DFT results

* gaseous CoCp(C2Me2)(CO), name: (2-butyne)(carbonyl)(cyclopentadienyl)cobalt: B2GP-PLYP-D3(BJ)//ωB97X-D3(BJ) (remark: not checked against measurements; spin-contaminated) vertical detachment energy (VDE) of the structurally rearranged anion 1.85 eV
* gaseous MoCl(NCMe), name: (acetonitrile)chloromolybdenum: ωB97M-V//ωB97X-D3(BJ) (remark: not checked against measurements) vertical detachment energy (VDE) of the structurally rearranged anion 1.89 eV